- Cu2ZnO4 (copper zinc oxide) [I41/amd, #141]: r2SCAN static dielectric constant ε_0 11.0